DFT results

orthorhombic PdCaSrSi3 (#69) by r2SCAN -> formation energy -0.70 eV per atom
trigonal La2SeS2 (#164) by r²SCAN+rVV10 -> formation energy -2.45 eV per atom
monoclinic InCdLiO3 (#11) by r2SCAN -> formation energy -1.67 eV per atom
CaEuCu2As2 (P-3m1) by r2SCAN -> formation energy -0.96 eV per atom
tetragonal NiTa4Ge (#124) by r2SCAN -> formation energy -0.32 eV per atom
BaY2Cl8 (C2/c) by r²SCAN+rVV10 -> formation energy -2.77 eV per atom
rhombohedral CrV3Ti2 (#166) by r2SCAN -> formation energy 0.07 eV per atom
orthorhombic AlCo2Gd2 (#71) by r2SCAN -> formation energy -0.23 eV per atom
monoclinic Mg7Li5 (#12) by r2SCAN -> formation energy -0.05 eV per atom
tetragonal RhRuScSi2 (#119) by r2SCAN -> formation energy -0.99 eV per atom
tetragonal Y2SrS4 (#122) by r2SCAN -> formation energy -2.38 eV per atom
orthorhombic Al10Mn2La (#63) by r2SCAN -> formation energy -0.29 eV per atom